* isolated neutral O–P diatomic system, lowest electronic state found, head-on collision, by centre-of-mass energy: scalar-relativistic LDA (remark: not checked against measurements) distance of closest approach r_0 at E = 1000 eV 0.3235 Å, distance of closest approach r_0 at E = 3000 eV 0.1936 Å
* NO* on the Si-terminated hexagonal MoSi2(10-11) surface: rev-vdW-DF2 (remark: this method missed its lab check on binding energies; some starts fell apart, so it may be short-lived) adsorption Gibbs free energy ΔG_ads(T, p) at T = 200 °C and p = 10 Pa, harmonic approximation -1.21 eV, adsorption Gibbs free energy ΔG_ads(T, p) at T = 300 °C and p = 10 Pa, harmonic approximation -0.94 eV, adsorption Gibbs free energy ΔG_ads(T, p) at T = 400 °C and p = 10 Pa, harmonic approximation -0.68 eV
* aqueous cleavage of the Si-N bond of Si(SiH3)(NH2)2-NHSiH3 (a cluster model of silicon-rich nitride) by HF, 3 further explicit waters, etchant at 1 mol/L, a second alternative to the lowest path found, associative path: ωB97M-V/C-PCM//B3LYP-D4 (remark: this method missed its lab check; ωB97M-V's Si-N barriers are far below those from measured etch rates) activation free energy at 25 °C (largest rise from the reactants or any earlier minimum) 73.2 kJ mol⁻¹
* a-Al2O3 with a surface OH coverage of 7.2 per nm², reaction C2H5S2* + H* → ethanedithiol at a full inhibitor layer of 1,2-ethanedithiol (bound by ethanedithiol + OH* → C2H5S2* + H2O; 2.7 per nm²), 1.11 nm² cell: transition-state theory on r2SCAN+rVV10 (remark: this method missed its lab check on layers' densities and losses; one patch of a glass that a learned potential made; the reference surface relaxed to a lower form; the slab has a lower form) Arrhenius activation energy of the forward reaction at 250 °C 0.21 eV, base-10 logarithm of the forward frequency factor in s⁻¹ at 250 °C 13.2, log10 of the forward rate constant in s⁻¹ at 250 °C 11.2, decadic logarithm of the reverse reaction rate constant, k in s⁻¹, at 250 °C 10.2, −k_B d ln k_des/d(1/T) of the gaseous product at 250 °C 0.99 eV, log10 of the product desorption prefactor in s⁻¹ (250 °C) 17.5
* AlN(10-10) surface with every top-layer Al capped by one NH2 and every top-layer N capped by one H, reaction N-H* + TiCl4 → N-TiCl3* + HCl (first ligand exchange), 0.93 nm² cell: r2SCAN+rVV10 (remark: not checked against measurements) energy of adsorption before reaction, with negative values for bound states -1.65 eV
* a-InGaZnO4 cooled at a rate of 3 × 10¹² K/s, O atom (bonded to 1 In, 1 Ga and 2 Zn; 3.62 Å from the defect) at interstitial H (charge +1; as a hydroxyl; nearest metals Zn at 2.4 Å, Zn at 2.5 Å, In at 2.6 Å, In at 2.8 Å and Ga at 3.3 Å): r2SCAN meta-GGA (remark: not checked against measurements; a learned potential made the glass; without the cell's charged background, about 0.2 eV higher per unit of positive charge; with the core hole its sign may differ) O 1s binding energy shift in the initial-state approximation, relative to the O mean in the pristine film 0.41 eV, defect-induced initial-state shift in the O 1s binding energy of the same atom 0.04 eV
* gas-phase NbCl5(PH3) fragmentation yielding NbCl5 and PH3: PBE0-D3(BJ)//ωB97X-D3(BJ) (remark: not checked against measurements) D_0 0.63 eV
* (OH + H)/Ge(100)-(2×1) (one pair per dimer, all OH on one side of the row), N atom (in C9H24HfN3; bonded to 2 C and Hf; one of 3 alike) of the adsorbed product of the step O-H* + Hf(NEtMe)4 → O-Hf(NEtMe)3* + HNEtMe, coverage 0.78 per nm²: r2SCAN ΔSCF on r2SCAN+rVV10 geometries (remark: its lab check passed, but had no case like this; the product may have lower forms) N 1s core-level binding energy (CLBE, from the surface's pre-adsorption vacuum level, aligned to one measured peak) 402.28 eV